| Crystal | Symmetry | System | Method | Remark | Theoretical electronic band gap [eV] | experiment |
|---|---|---|---|---|---|---|
| Zr2CuGa8 | P4/mmm | - | r2SCAN | - | 0.00 | - |
| AcAuSn | F-43m | - | HSE06 | - | 0.00 | - |
| manganese tetrafluoride | I4/mmm | - | PBE | - | 0.00 | - |
| NaMn2O4 | Pmmn | - | r2SCAN+U | - | 1.20 | - |
| Si3O6N2 | Fmm2 | - | GW (G₀W₀@r2SCAN) | - | 10.23 | - |
| Cu2Mg3S4 | P-43m | - | r2SCAN | - | 1.35 | - |
| chalcopyrite CuGaS2 | I-42d | - | DD-r2SCANH with spin-orbit coupling | - | 2.29 | band gap 2.4 eV |
| thallium hexafluoroantimonate | R-3 | - | HSE06 | - | 5.46 | - |
| double perovskite Ba2ZnMoO6 | - | - | r2SCANh | - | 3.43 | - |
| zirconium dibromide | R3m | - | HSE06 | - | 1.12 | - |
| BaPtTe | P2_13 | - | HSE06 | - | 0.78 | - |
| YCu3Te3 | R-3 | - | r2SCAN | - | 0.89 | YCu3Te3 (trigonal, P-3): band gap 0.72 eV (thermal gap from conductivity) |
| Tl2HfO3 | Cmcm | - | r2SCAN+rVV10 | - | 2.32 | - |
| Cs2PdBr4Cl2 | I4/mmm | - | HSE06 | - | 1.36 | - |
| manganese diselenide | Pnnm | - | HSE06 | - | 0.45 | - |
| RbHgI3 | P-1 | - | HSE06 | - | 3.25 | - |
| Sm6Mo5Te28 | Cm | - | r2SCAN | 4f levels left out | 0.00 | - |
| BaAs2 | C2/c | - | r2SCAN+rVV10 | - | 0.41 | - |
| Li2BeGeO4 | Pc | - | HSE06 | - | 6.60 | - |
| Ir2MnGa | Fm-3m | - | r2SCAN | - | 0.00 | - |
| CsBaBi | P6_3/mmc | start: r²SCAN | GW (G₀W₀@r2SCAN) | - | 1.19 | - |
| Rb2HgPdCl6 | I4/m | - | HSE06 | - | 2.30 | - |
| scandium iodide | R-3 | - | HSE06 | - | 3.04 | - |
| Ag5Cu3S4 | P2/m | - | r2SCANh | - | 1.81 | - |